Simulation summary

CaSb2O6 (C2/m) / LDA / formation energy from the elements -1.8 eV per atom
titanium orthosilicate (No. 119) / r²SCAN / formation energy from the elements -3.0 eV per atom
CuPt-ordered GaP₀.₅As₀.₅ / LDA / formation energy from the elements -0.3 eV per atom
Ti2Sn (P63/mmc) / optB88-vdW / formation energy from the elements -0.3 eV per atom
CaYSbS (No. 160) / LDA / formation energy from the elements -1.8 eV per atom
ScAlF6 (Fm-3m) / GGA-PBEsol / formation energy from the elements -3.8 eV per atom
YGaGe2 (P4/mmm) / LDA / formation energy from the elements -0.6 eV per atom
Ga₂SnSi₃O₁₁ (No. 1) / r2SCAN+rVV10 / formation energy from the elements -2.4 eV per atom
Tl2In2Br5Cl (P1) / GGA-PBEsol / formation energy from the elements -0.9 eV per atom
Rb2PbZnF6 (Fm-3m) / GGA-PBEsol / formation energy from the elements -2.5 eV per atom
Nb₂TiCN₂ (No. 139) / r²SCAN / formation energy from the elements -1.2 eV per atom
CuAl₃P₂Se₂ (No. 115) / HSE06 (remark: doubtful: it includes the strain energy of another functional's geometry) / formation energy from the elements -0.8 eV per atom
Hg₆S₂Se₃Te (No. 156) / r²SCAN / formation energy from the elements -0.2 eV per atom
Ag2Sc2S3Se (C2) / PET-MAD-S 1.6 (machine-learned potential) / formation energy from the elements -1.3 eV per atom
PbBi₂O₄ (No. 166) / r²SCAN (remark: doubtful: it includes the strain energy of another functional's geometry) / formation energy from the elements -1.2 eV per atom
Rh3Zn (P4/mmm) / PET-OMAD-S (machine-learned potential) / formation energy from the elements -0.1 eV per atom
Ta₂Mn₂IrRh₃ (No. 69) / r²SCAN (remark: doubtful: it relaxed to a cell whose proportions differ from the given one's by over 8%) / formation energy from the elements -0.6 eV per atom
CdZn3S2Te2 (R3m) / r²SCAN / formation energy from the elements -0.7 eV per atom
NiGaAl (No. 216) / HSE06 / formation energy from the elements -0.4 eV per atom
Zr₃CoAu₅Al₃ (No. 44) / r2SCAN+rVV10 / formation energy from the elements -0.6 eV per atom
InAl₄As₄Bi (No. 160) / optB86b-vdW (remark: doubtful: it includes the strain energy of another functional's geometry) / formation energy from the elements -0.3 eV per atom
Cd₆MgTe₇ (No. 160) / PET-OMat-S (machine-learned potential) / formation energy from the elements -0.5 eV per atom
W₆AlGa₂C₃ (No. 8) / SevenNet-0 (machine-learned potential) / formation energy from the elements -0.1 eV per atom
BaPbS₂ (No. 6) / PET-OMAD-S (machine-learned potential) / formation energy from the elements -1.3 eV per atom